stepped Cu(100) with a single Cu adatom and a close-packed step having Si at every second edge position / DFT-PBEsol (remark: the same calculation in r2SCAN+rVV10 missed its lab check on barriers; the added element's arrangement is assumed) / hopping barrier on the upper terrace 0.644 eV / hopping barrier along the step's foot 0.417 eV / barrier for descending the step by a hop, from its upper edge 0.659 eV / Ehrlich-Schwoebel barrier by a hop (descent saddle less terrace saddle) -0.014 eV / barrier for descending the step by exchange, from its upper edge 0.551 eV / Ehrlich-Schwoebel barrier by exchange (descent saddle less terrace saddle) -0.122 eV